DFT results

compound  symmetry  system  experiment  theory  computed band-gap energy [eV]
VTa2N3  R32  -  -  LDA  0.0
K2Al2Se3Te  C2  -  -  rMGGAC  4.1
MnPtCoNi5  P4/mmm  -  -  HSE06  0.0
PbCl4  C2/c  at p = 3 GPa  -  HSE06+D3(BJ)  2.8
HfAgZn  P-6m2  -  -  LDA  0.0
Ga2Al3P4As  Imm2  at 8 GPa  -  r²SCAN  1.7
Mn3Si  Fm-3m  -2.4% uniaxial strain along [001]  unstrained Mn3Si (Fm-3m): band gap 0 eV (metallic, no gap)  HSE06  0.0
In2Ga4AlP7  Imm2  [100] axis strained uniaxially by -2%  -  HISS  2.3